Ga3Al3PSb5 (space group P3m1), neutral Al-site vacancy (V_Al) (site 1 of 3), periodic cell with 36 atoms
functional: DFT-r2SCAN
remark: doubtful: the moment doesn't fit the electron count, so bands are partly filled on this k-mesh
total spin magnetic moment of the cell: 0.706 μB
max. atomic spin moment m_s: 0.086 μB

HfSiO4 (space group Cmmm), neutral Si-site vacancy (V_Si), periodic cell with 24 atoms
functional: PBE+rVV10L
total spin magnetic moment of the cell: 3.976 μB
max. atomic spin moment m_s: 0.465 μB

Sr2HfTiO6 (space group I4/m), P substituting for O (4-fold site), 1 in 24
functional: DFT-PBE
total spin magnetic moment of the cell: 1 μB
max. atomic spin moment m_s: 0.343 μB

HfZr2TiO8 (space group I-4), Y substituting for Zr (4-fold site), 1 in 8
functional: DFT-PBEsol
remark: doubtful
total spin magnetic moment of the cell: 0.160 μB
max. atomic spin moment m_s: 0.007 μB

alpha-quartz SiO2, N on the O site (N_O), 1 in every 18 substituted
functional: DFT-PBE
total spin magnetic moment of the cell: 1 μB
max. atomic spin moment m_s: 0.292 μB

Li3PSeS3 (space group Cm), Cl on the Se site (Cl_Se), 1 in every 8 substituted
functional: DFT-r2SCAN
total spin magnetic moment of the cell: 1 μB
max. atomic spin moment m_s: 0.228 μB

ordered Al0.75Ga0.25N (space group P3m1), Si on the Ga site (Si_Ga) (site 1 of 2), 25% Si doping
functional: AM05
remark: doubtful
total spin magnetic moment of the cell: 0.128 μB
max. atomic spin moment m_s: 0.014 μB

Mo2S3Se (space group P3m1), neutral Mo interstitial, 24-atom cell
functional: rev-vdW-DF2
remark: doubtful: the moment doesn't fit the electron count, so bands are partly filled on this k-mesh
total spin magnetic moment of the cell: 0.674 μB
max. atomic spin moment m_s: 0.252 μB